Computed values

* IrCaO4 (P2/c): HSE06 hybrid DFT theoretical minimum direct band gap 2.17 eV, theoretical density 6.36 g cm⁻³, energy relative to competing phases 59 meV/atom
* NbCrC (P4/nmm): r2SCAN meta-GGA magnetic moment 0.0 μB/atom
* ThNI (Pmmn): G0W0 with the Bethe-Salpeter equation (from r²SCAN) G0W0-BSE energy of the first direct exciton 4.34 eV, theoretical excitonic binding energy entering the optical bandgap 0.46 eV
* La2PNSe4 (P21): r²SCAN+rVV10 theoretical density 5.65 g cm⁻³, energy relative to competing phases 100 meV/atom, cohesive energy 4.98 eV per atom
* SnGaSbSe5 (P-1): r²SCAN+rVV10 volume per atom 27 A^3/atom
* WCoBe (Imma), (010) surface: r2SCAN meta-GGA γ_surf 3.2 J m⁻²
* AlGe2N3 (Cc): r2SCAN meta-GGA formation energy per atom -0.4 eV per atom
* Bi2CuO4 (P4/ncc): r²SCAN+U magnetic moment 0.0 μB/atom
* NbCoSr3N4 (Pnna): r2SCAN meta-GGA (remark: the magnetic order is undecided) maximum local magnetic moment 1.70 Bohr magnetons, J_s 0.00 T, min(E_non-FM) − E_FM 0.0 meV per magnetic atom
* OsFe3Y2 (R-3m): r2SCAN meta-GGA theoretical density 8.69 g cm⁻³, cohesive energy 5.17 eV per atom, electronic density of states at the Fermi level N(E_F) 0.592 per eV per atom
* TiMnTe2 (Pmmn): r²SCAN+rVV10 maximum local magnetic moment 4.33 Bohr magnetons, J_s 0.00 T, magnitude of the spin polarisation of the Fermi-level density of states 0.00 %, min(E_non-FM) − E_FM -98 meV per magnetic atom
* BaTiAs2 (C2/c): r2SCAN meta-GGA volume per atom 30 A^3/atom